DFT results

ZnSr2O2I2 (C2/m) by HSE06 => computed smallest direct gap 4.530 eV